Simulation summary

| Formula | Symmetry | Case | Method | Remark | Result |
|---|---|---|---|---|---|
| (0001) face of alpha-phase Al2O3, hydroxylated to 5.1 terminally bound and 5.1 bridge-bonded OH per nm² | - | surface O atom (bonded to 3 Al; accepting an H bond from O; 2.3 Å below the adsorbate-free surface's top heavy atom) beside intact adsorbed acetic acid, coverage 0.73 per nm² | r2SCAN on r2SCAN+rVV10 geometries | a bond of the surface opens | Bader charge of O (ground state) -1.63 e; Bader charge of O (with the core hole, counting its charge) -0.94 e |
| protonolysis reaction WO(CH3O)2F2(g) + CH3OH(g) → WO(CH3O)3F(g) + HF(g) | - | - | transition-state theory with Eckart tunneling on ωB97M-V//ωB97X-D3(BJ) | this method missed its lab check on rates; overstated, as the saddle lies below the reactants | log10 of the reaction probability per collision (100 °C, high-pressure limit) -4.9; log10 of the reaction probability per collision (200 °C, high-pressure limit) -5.1; log10 of the reaction probability per collision (300 °C, high-pressure limit) -5.2; log10 of the reaction probability per collision (400 °C, high-pressure limit) -5.3 |
| H-transfer step from adsorbed Ni(C2H5)Cl to the Ni(111) surface, Ni(C2H5)Cl* → Ni(C2H4)Cl* + H* | - | - | RPBE//rev-vdW-DF2 | this method puts whole depositions too far uphill | reaction energy (each species adsorbed separately) -0.30 eV |
| aqueous-phase reaction in which H2SO5 oxidizes the Si-H bond of a Si(GeH3)3-H cluster used to model SiGe | - | 3 further explicit waters, etchant at 1 mol/L, its parts already together, one-step oxidation | ωB97M-V/SMD//B3LYP-D4 | this method missed its lab check | Gibbs energy of the reactant complex relative to the separated reactants (25 °C) 28.7 kJ/mol; Gibbs energy of the product complex relative to the separated reactants (25 °C) -398.1 kJ/mol |
| silicon carbide | P6_3mc, no. 186 | nickel on the silicon sublattice at the Si core of a vacancy-type Frank partial, 4H polytype, Burgers vector 1/4[0001], line along ⟨11-20⟩, fault plane (0001), lowest core structure found, one defect per 12.3 Å of line | DFT-r2SCAN | not checked against measurements | transition level above the bulk valence band (0/-1, at the core) 1.18 eV; transition level above the bulk valence band (+1/0, in the bulk) 0.33 eV; transition level above the bulk valence band (0/-1, in the bulk) 0.76 eV; transition level above the bulk valence band (-1/-2, in the bulk) 2.13 eV |
| InAlP2 (P-4m2) with Be on 12.5% of the Al sites (1.4×10²¹ cm⁻³) | - | ordered alloy, periodic array of neutral dopants, at the undoped r2SCAN lattice, no spin-orbit coupling | TASK on r2SCAN geometries | not checked against measurements | Fermi level below the valence band edge 0.301 eV; Fermi level below the conduction band edge 2.866 eV |
| β-Ga2O3 (C2/m) with 4.17% Se occupancy of the Ga sublattice (N_Se = 1.6×10²¹ cm⁻³) | - | periodic array of neutral dopants, site beside 4 O, at the undoped r2SCAN lattice, site symmetry m, no spin-orbit coupling | DFT-r2SCAN | not checked against measurements; another form is close in energy, and other methods may prefer it | calculated mean energy of the second-lowest minority-spin impurity band in the gap (above the valence band edge) 3.12 eV; calculated bottom of the second-lowest minority-spin impurity band in the gap (above the valence band edge) 3.07 eV; calculated top of the second-lowest minority-spin impurity band in the gap (above the valence band edge) 3.15 eV; filling of the second-lowest minority-spin impurity band in the gap 0.0 %; share on Se of the second-lowest minority-spin impurity band in the gap 53 %; share on Se's neighbors of the second-lowest minority-spin impurity band in the gap 33 % |
| V_Si near the interface of SiO2 on a strain-relaxed Si0.75Ge0.25(001) substrate | - | 1.2 Å into the Si0.75Ge0.25 from interface 1, at a site bonded to 1 Ge + 1 O + 2 Si | TASK | one site in one model; includes a wider rearrangement of the stack; its rebonding leaves an atom further out short of a bond; not converged with the cell's size; the same calculation in HSE06 missed its lab check | transition level above valence band of Si0.75Ge0.25 (0/-1) 0.51 eV; transition level above valence band of Si0.75Ge0.25 (-1/-2) 0.94 eV |